{"compound": "substitutional Mo on Ni sites at the Σ3 (112)[1-10] STGB in CsCl-structured NiAl", "system": "1.24 solute atoms per nm²", "method": "RPBE", "remark": "not checked against measurements", "minimum E_seg with respect to an equivalent bulk NiAl site (negative if bound) [eV]": -0.28}